DFT results

| crystal | space group | case | functional | theoretical largest energy gap near the Fermi level [eV] | theoretical energy of the lowest unoccupied state relative to the highest occupied state [eV] | lab value |
|---|---|---|---|---|---|---|
| Al5NAs4 | Cm | - | DFT (PBEsol) | 0.500 | 0.500 | - |
| Pb3O4 | P42/mbc | - | DFT (PBEsol) | 1.169 | 1.169 | band gap 2.14 eV (red lead) |
| Zn2NI | Pnma | Br substituting for I, 1 in 8 | HSE06 hybrid DFT | 2.886 | 2.886 | - |
| Cd5Zn3Se8 | Cm | - | r2SCAN meta-GGA | 1.195 | 1.195 | - |